Calculated properties

With vdW-DF3-opt1, we obtain for InCs₂H₅ [P4/mmm] a hole mass (harmonic mean over directions) of 0.714 m_e, a shear modulus (Hill average) of 12.69 GPa, a Young's modulus (Hill average) of 30.75 GPa, an elastic constant C11 of 35.66 GPa and an elastic constant C12 of 0.14 GPa.
Calculations on Zn₂Cd₃MgSe₆ [P3m1] with TASK yield a hole mass (harmonic mean over directions) of 0.501 m_e.
Calculations on ordered Rb₀.₂₅K₁.₇₅O [Imm2] with r²SCAN (remark: doubtful) yield a hole mass (harmonic mean over directions) of 3.223 m_e.
Calculations on VNbO₅ [Cc] (+2% strain applied along the [010] axis) with r²SCAN yield a hole mass (harmonic mean over directions) of 2.329 m_e, an energy relative to the unstrained cell of 1.996 meV/atom and a uniaxial stress, positive in tension of 3.120 GPa.
With LDA (VWN), we obtain for CaLiH₃ [Pm3̄m] a hole mass (harmonic mean over directions) of 0.238 m_e.
Calculations on InScO₃ [P6₃/mmc] with r²SCAN (remark: doubtful) yield a hole mass (harmonic mean over directions) of 0.754 m_e.
Calculations on GaSbSe [Cm] (at 4 GPa) with rev-vdW-DF2 yield a hole mass (harmonic mean over directions) of 0.418 m_e.
Calculations on SbAs₃Se₆ [P2₁/m] with GLLB-SC yield a hole mass (harmonic mean over directions) of 0.544 m_e.